When an O vacancy with 2 N in place of 2 O beside it near the interface of Al2O3 on cation-terminated In0.5Ga0.5As(001) (0.1 Å into the In0.5Ga0.5As from interface 1, the upper cation-terminated (001) face of In0.5Ga0.5As against Al2O3) is calculated with HSE06 (remark: one site in one model; not checked against measurements), the passivation reaction energy (exothermic negative), exchanging atoms with N₂ and O₂ gas molecules, Fermi level at mid-gap of In₀.₅Ga₀.₅As is 8.48 eV.
When an O atom (bonded to 4 In; 2.75 Å from the defect) at interstitial H (charge +1; as a hydroxyl; nearest metals Zn at 2.6 Å, In at 2.7 Å, In at 3.0 Å, In at 3.0 Å and In at 3.0 Å) in amorphous In-Ga-Zn oxide (In:Ga:Zn = 2:1:1) is calculated with HSE06 on r2SCAN geometries (remark: such values missed their lab check; a learned potential made the glass; includes a lasting rearrangement of the glass), the ¹⁷O NMR quadrupolar coupling parameter C_Q is -2.85 MHz.
When the band of the symmetric Si-Cl stretch of Cl bonded to Si (mixed with the Si-Si stretch of Si bonded to three Cl and Si; the highest in wavenumber of 3 such; one mode per cell) at the reacting site after the step O-H* + Si2Cl6 → O-Si(SiCl3)Cl2* + HCl (SiCl3 = trichlorosilyl) on OH-terminated amorphous InGaZnO₄ (6.9 OH nm⁻²) (1.2 nm² cell) is calculated with PBEsol (remark: not checked against measurements; one small patch, and a learned potential made the glass; the product may have lower forms), the absolute IR intensity A per cell (E-field perpendicular to the surface) is 1.0 km/mol.
When one monolayer of Pb₂SSe in the SnS structure type, oriented with Pb,S above and Pb,Se below (relaxed from a polar start) is calculated with r2SCAN+rVV10 (remark: not checked against measurements), the computed bandgap is 1.81 eV.
We ran r2SCAN+rVV10 on the Pt(001)/P4mm-BaTiO₃(001)/Pt(001) junction in short circuit (17 cation planes thick, ending in BaO, fcc Pt strained to fit the film, abrupt single-domain model, with Ca in place of all the outermost cations at its top interface, polarized away from the top interface, reached by spontaneous reversal from the opposite polarity, planes counted from the interface that the polarization points away from) (remark: not checked against measurements) and found that its local density of states at the Fermi energy in cation plane 13 is 1.4e-06 per eV per cation, its local density of states at the Fermi energy in cation plane 14 is 0.00036 per eV per cation, its local density of states at the Fermi energy in cation plane 15 is 0.00012 per eV per cation, its local density of states at the Fermi energy in cation plane 16 is 0.0061 per eV per cation and its local density of states at the Fermi energy in cation plane 17 is 0.017 per eV per cation.
When an ordered monolayer of the phosphonic acid C8H19O3P (R-PO(OH)2 → RPO3H* + ½ H2, R = octyl) on bare Pd(111) (3.81 molecules per nm², 1 per cell) is calculated with rev-vdW-DF2 (remark: not checked against measurements; r2SCAN+rVV10's magnetism here may be an artefact), the work function of the bare surface is 5.60 eV.
When solid Er(C14H26NO2)3 (C14H26NO2 has SMILES COCCN=C(C=C([O-])C(C)(C)C)C(C)(C)C) (molecular crystal, space group P21/c, 4 formula units per primitive cell) is calculated with r2SCAN-D4//rev-vdW-DF2 (remark: the same calculation in rev-vdW-DF2 missed its lab check on differences between like compounds), the sublimation energy at 0 K without ZPE is 159.8 kJ/mol, the Δ_subH at 298 K (approximated by static Δ_subE − 2RT) is 154.9 kJ/mol and the static sublimation energy (D4 dispersion term only) is 125.0 kJ/mol.
When SnO2 (P42/mnm) with Se on 4.17% of the Sn sites (1.1×10²¹ cm⁻³) (periodic array of neutral dopants, at the undoped r2SCAN lattice, no spin-orbit coupling) is calculated with TASK on r2SCAN geometries (remark: not checked against measurements), the ΔE_VBM (doped minus undoped, host cores aligned) is 0.011 eV, the Bloch spectral weight of the VB edge is 100 % and the selenium character of the valence band edge is 0.0 %.
We ran r2SCAN on r2SCAN+rVV10 geometries on the reaction Ta-N + NH3 → Ta-NH2 + H-N of one molecule with one Ta-N bond in amorphous Ta3N5 (at one 2.06 Å bond picked as typical, with the attacked Ta bonded to 5 N, and the leaving N to 4 Ta at angles of 100°, 112° and 134° to the bond) (remark: the same calculation in r2SCAN+rVV10 missed its lab check on reaction energies; a learned potential made the glass; other bonds change too; the search is unsure in glasses with a metal; the attacked bond doesn't fully break) and found that its energy of the product minus that of the free molecule plus the empty glass is 1.84 eV.
When a surface O atom (bonded to Si, and to W of the adsorbate; 0.1 Å above the adsorbate-free surface's top heavy atom) beside the adsorbed product of the step O-WF5* + H2O2 → O-WF4(OOH)* + HF (earlier: WF6 binds at O-H and loses F as HF) on (101) surface of α-cristobalite SiO₂ with a single-silanol density of 4.9 nm⁻² (coverage 0.61 per nm²) is calculated with r2SCAN ΔSCF on r2SCAN+rVV10 geometries (remark: its lab check passed, but had no case like this; the product may have lower forms), the binding energy Eb of the oxygen 1s level with respect to the vacuum level of the surface without adsorbates (calibrated to one measured line) is 538.16 eV, the O 1s chemical shift referenced to the substrate's own O 1s line is 0.19 eV, the O 1s initial-state shift vs. the substrate line is 0.95 eV and the final-state term of ΔEB(O 1s) relative to the substrate peak is -0.76 eV.
We ran G0W0@ωB97X-D3(BJ)//ωB97X-D3(BJ) on gaseous GeMeCl (name: chloro(methyl)germanium) and found that its electron binding energy of occupied level 1, numbered downward from the highest with degenerate levels taken together is 9.2 eV, its electron binding energy of occupied level 2, numbered downward from the highest with degenerate levels taken together is 11.6 eV, its electron binding energy of occupied level 3, numbered downward from the highest with degenerate levels taken together is 12.3 eV, its electron binding energy of occupied level 4, numbered downward from the highest with degenerate levels taken together is 14.6 eV and its electron binding energy of occupied level 5, numbered downward from the highest with degenerate levels taken together is 16.5 eV.
We ran r2SCAN on a free-standing 0.43 nm thick (10-11) film of TaSi2 (space group P6222) (11 atomic layers, both faces Si-terminated and cut 0.67 Å above the next Si layer, 300 K, current along [1-210]) (remark: not checked against measurements; magnetic here, unlike the bulk, perhaps spuriously; functionals differ widely on its moments; very sensitive to the Fermi level) and found that its conductance per unit width in the ballistic limit is 1.18 G₀/nm, its ballistic conductance per unit area is 0.213 ×10¹⁵ S/m², its ballistic conductance per area normalized to the bulk value is 0.572, its ratio of electrical conductivity to that of the bulk for a common constant relaxation time is 0.339 and its percentage of ballistic conductance carried by majority-spin electrons is 48 %.
When an antipolar Pbca ZrO₂ (001) slab in vacuum (6 cation layers) (indexed on a 10.1 × 5.3 × 5.1 Å cell, bare, doped with 1 Al for Zr and 1 interstitial H per 53 Å² cell, dopants in the outermost cation layer) is calculated with r2SCAN+rVV10 (remark: not checked against measurements), the ΔE_sol(Al) (corundum + H₂O in, monoclinic ZrO₂ out) is -0.824 eV per Al and the change in vacuum-level offset upon doping (face nearer the dopants minus far face) is 0.00 eV.
When Si-precovered Rh(211) (3.7 Si per nm²) with adsorbed RhCl(CO)₂ (1.07 nm² cell) is calculated with rev-vdW-DF2 (remark: a bond is so stretched that an adsorbate may be little more than its pieces; a ligand is bound by another atom than usual; an adsorbed state may be short-lived; it may split as it lands), the intramolecular Rh–Cl bond length of the adsorbed species is 2.74 Å.
We ran RPBE ΔSCF on r2SCAN+rVV10 geometries on an N atom (bonded to 2 H and C, and to Mo of the surface) of intact adsorbed tBuNH2 on clean Mo(110) (coverage 0.89 per nm²) (remark: not checked against measurements) and found that its core-level N 1s binding-energy shift (relative to N bonded to 2 H and C in gaseous tBuNH2, after adding the adsorbate-free surface's work function) is -0.31 eV.
When the first intermediate in the aqueous cleavage of the B-O bond of BF2-OSi(OH)3 (a cluster model of borosilicate glass) by H3PO4 with H3O⁺ (3 further explicit waters, etchant at 1 mol/L, its parts already together, associative path; at this point: adduct) is calculated with ωB97M-V/SMD//B3LYP-D4, the B-O Wiberg bond order (bond to the leaving group) is 0.80, the intrinsic atomic orbital partial charge on the central boron atom is 1.00 e and the IAO atomic charge on the departing O atom is -0.91 e.
When the recoil ejection of RuCl from the surface of (0001) surface of ruthenium, initially bare, with 7.9 chlorine atoms added per square nanometer (kick along the outward normal to the group fragment of 1 Ru and 1 Cl as a whole with ligands that it shared with its neighbours, which has 9 Ru-Ru, 2 Ru-Cl and 2 Cl-Ru bonds to the surface and whose Ru lies 2.09 Å below the highest atom, 0.76 nm² cell at 0 K) is calculated with PBEsol on r2SCAN geometries (remark: the same calculation in r2SCAN missed its lab check on differences between elements' cohesive energies), the frozen-atom removal energy (to take neutral fragment of 1 Ru and 1 Cl far away with every atom frozen) is 9.85 eV.
When the Si(SiH₃)₃–Cl + HF reaction in water (Si–Cl cleavage, cluster model of Si following a halogen etch) (4 further explicit waters, etchant at 1 mol/L, associative path) is calculated with PBE0-D3(BJ)/SMD//B3LYP-D4 (remark: this method missed its lab check), the G_rel of the reactant complex (RC) at 25 °C, with the infinitely separated reactants set to zero is 29.7 kJ/mol, the ΔG‡(TS1) vs. separated reactants (Si–F formation + H transfer, 25 °C) is 37.4 kJ/mol, the relative Gibbs energy of the intermediate adduct (25 °C, separated reactants taken as zero) is 16.7 kJ/mol, the ΔG(isolated reactants → transition state 2) for cleavage of the Si–Cl bond at 25 °C is 46.8 kJ/mol and the ΔG of the product complex vs. separated reactants (25 °C) is -3.4 kJ/mol.
When an O atom (bonded to 4 Zn; 3.01 Å from the defect) at an O vacancy with one H 3.9 Å away (charge -1; as H on metal; the missing O was bonded to 4 Zn; the metals nearest to the vacant site are Zn at 1.6 Å, Zn at 1.8 Å, Zn at 1.9 Å, Zn at 2.1 Å and Zn at 2.9 Å) in amorphous Ga-Zn oxide (Ga:Zn = 1:2) is calculated with HSE06 on r2SCAN geometries (remark: such values missed their lab check; a learned potential made the glass; it may ionize in a larger cell; metals trap two of the electrons, and in HSE06 such forms are almost never as stable as charge +1), the ¹⁷O NMR quadrupolar coupling parameter C_Q is -2.57 MHz.
We ran PBE0-D3(BJ)/SMD//B3LYP-D4 with no outer waters on ligand substitution in aqueous medium ([Pt(OH)₄(H₂O)₂] + C₂H₇NO ⇄ [Pt(C₂H₆NO)(OH)₃(H₂O)] + 2 H₂O) (ligand, in any protonation state: ethanolamine) (remark: not checked against measurements, and ωB97M-V/SMD's mean absolute error on binding constants is 9.3 log units) and found that its common logarithm of the reaction equilibrium constant at 25 °C is 17.1.
We ran harmonic transition-state theory on r2SCAN+rVV10//rev-vdW-DF2 on the elementary step SiH₂I₂* → SiHI₂* + H* on the Si termination of tetragonal MoSi₂(112) at 5.6 nm⁻² I precoverage (1.24 nm² cell) (remark: the same calculation in rev-vdW-DF2 missed its lab check on clean surfaces' barriers; the surface itself rearranges; the layer rearranges into a higher form than its reference, and a lower one may exist; the barrier may be far too high, as the path may not begin at the reactant's lowest pose; the search may have missed a lower arrangement of the layer) and found that its 300 °C reverse rate constant per site at unit coverages, log10(k/s⁻¹) is 1.7.
We ran r2SCAN ΔSCF on r2SCAN+rVV10 geometries on a Si atom (bonded to H, and to 3 W of the surface) of intact adsorbed Si2H6 on bare W(110) (coverage 0.88 per nm²) (remark: its lab check passed, but had no case like this; partly dissociated, with a bond stretched by over 18%; at best metastable, as a reacted form is lower) and found that its Si 2p3/2 core-level binding energy relative to EF (calibrated against one experimental peak) is 99.96 eV.
We ran DD-PBE0 on HSE06 geometries on F on N's site next to Fe on Ga's site in wurtzite GaN (space group P63mc) (charge +2, spin 5/2, about Cs symmetry, nucleus: Ga with 4 N at 1.94 to 1.95 Å, 3.23 Å from the atom with the most spin) (remark: the isotropic part lacks core polarization) and found that its isotropic hyperfine parameter a(⁶⁹Ga) is 7.73 MHz and its b(⁶⁹Ga) (axial hf term, A∥ = a + 2b) is 1.63 MHz.
We ran optB88-vdW//rev-vdW-DF2 on CH3CCHC(CH3)O adsorbed on Al/Cu-terminated θ-CuAl2(101) (remark: the same calculation in rev-vdW-DF2 missed its lab check; the surface itself rearranges) and found that its formation energy relative to CH₄(g), H₂O(g) and H₂(g) is 4.01 eV.
We ran r2SCAN on r2SCAN+rVV10 geometries on a Ti atom (bonded to 4 I, and to 4 Ir of the surface) of intact adsorbed TiI4 on bare Ir(111) (coverage 0.98 per nm²) (remark: partly dissociated, with a bond stretched by over 18%; at best metastable, as a reacted form is lower) and found that its Ti Bader charge (ground state) is 1.48 e, its q_Bader(Ti) with the core hole (hole charge included) is 1.12 e and its extra electrons in the adsorbate's Bader volumes with the core hole relative to the ground state (overestimate of charge transfer) is 1.21.
We ran r2SCAN on a Ga atom (bonded to 5 O; 2.58 Å from the defect) at an O vacancy (charge 0; the missing O was bonded to 2 In and 2 Ga; nearest metals Ga at 1.7 Å, In at 1.9 Å, Ga at 2.6 Å, In at 2.7 Å and Ga at 3.6 Å) in amorphous InGaZnO_x (In/Ga/Zn molar ratio 2/3/1) (remark: not checked against measurements; a learned potential made the glass; with the core hole its sign may differ) and found that its initial-state contribution to the Ga 1s binding energy shift from the average over Ga atoms in the defect-free film is -0.03 eV and its ΔEB(Ga 1s, initial state) with respect to the same site in the defect-free cell is 0.11 eV.
When a rutile-type TiO₂–ZrO₂ superlattice with (101) interfaces (2 and 2 cation planes in turn, stress-free, space group P21/c) is calculated with DD-PBE0 on r2SCAN+rVV10 geometries (remark: not checked against measurements), the computed bandgap is 3.80 eV.
We ran r2SCAN on an In atom (bonded to 6 O; 2.76 Å from the defect) at interstitial H (charge -1; as a hydroxyl; nearest metals In at 2.4 Å, In at 2.7 Å, In at 2.8 Å, In at 2.8 Å and Zn at 3.2 Å) in amorphous In-Zn oxide (In:Zn = 5:1) (remark: such values missed their lab check, which had only other elements; a learned potential made the glass; it may ionize in a larger cell; metals trap two of the electrons, and in HSE06 such forms are almost never as stable as charge +1; includes a lasting rearrangement of the glass) and found that its ¹¹⁵In nuclear quadrupole coupling constant (C_Q) is 282 MHz and its EFG asymmetry parameter η is 0.78.
When the band of the bend of CH bonded to two C and Ru (mixed with the C-C stretch of CH bonded to two C and Ru; the 2nd highest in wavenumber of 4 such; one mode per cell) at the reacting site after the step N-H* + Ru(EtCp)(dmpd) → N-Ru(EtCp)* + Hdmpd (dmpd = 2,4-dimethylpentadienyl) on β-Si3N4(0001) with 6.0 NH2 and 6.0 NH per nm² (1.5 nm² cell) is calculated with rev-vdW-DF2 (remark: such values missed their lab check in r2SCAN+rVV10; the product may have lower forms), the ν̃_harm is 1206 1/cm.
We ran r2SCAN molecular dynamics on a recoiling O atom in HfO2 (monoclinic baddeleyite structure, axes a < b < c, β = 99°, bonded to 3 Hf, 192-atom cell at 0 K, kicked about 3° off [-100], 59° from pointing at a bonded neighbour, on a line that passes 1.0 Å from the Hf atom 3.4 Å ahead, one trajectory after a recoil of 42.8 eV) (remark: the pseudopotentials are a few % off in the closest collision) and found that its E_pot(t = 2.48 fs) − E_pot(perfect crystal) is 2.35 eV, its E_pot(t = 3.98 fs) − E_pot(perfect crystal) is 5.46 eV, its E_pot(t = 5.53 fs) − E_pot(perfect crystal) is 8.95 eV, its E_pot(t = 8.27 fs) − E_pot(perfect crystal) is 12.58 eV, its E_pot(t = 12.55 fs) − E_pot(perfect crystal) is 31.45 eV and its E_pot(t = 18.43 fs) − E_pot(perfect crystal) is 17.36 eV.
When Pt diffusion along the coincidence interface of Rh(111) with Al-terminated α-Al2O3(0001) (matched at 3:1 surface cells, rotated by 30°, Al2O3 strained by -2.2% and -2.2%) is calculated with RPBE (remark: the same calculation in r2SCAN missed its lab check; an idealized interface; the cell's two interfaces act on each other across the thin layer), the segregation energy, E_seg, with respect to the most stable bulk site in Rh (negative for attraction) is -0.02 eV.
When substitutional W (on Ti) at the (131) twin interface in Strukturbericht C54 TiSi₂ (2.74 solute atoms per nm², with a the shortest axis and c the longest) is calculated with r2SCAN + Landauer transport (remark: this method missed its lab check on pure metals' clean boundaries; the solute hardly binds there; the solute's site lies off the boundary plane; may not be converged), the ΔγGB (specific resistance change from the clean GB) is 0.64 fΩ m², the RA is 2.58 fΩ m², the 1 − T̄ (T̄ = mean electron transmission probability) is 61.7 % and the Landauer–Büttiker conductance per unit area is 0.2390 ×10¹⁵ S/m².